Simulation summary

[rev-vdW-DF2] NiCl adsorbed on the Cl-precovered (6.9 nm⁻²), Ni/Si-terminated NiSi(111) surface, 1.16 nm² cell (remark: the layer rearranges into a higher form than its reference, and a lower one may exist): shortest Ni-Si distance (adsorbate Ni, surface Si) = 2.22 Å, nearest-neighbour distance from adsorbate Ni to surface Ni = 2.75 Å, Ni–Cl bond length in the adsorbate = 2.09 Å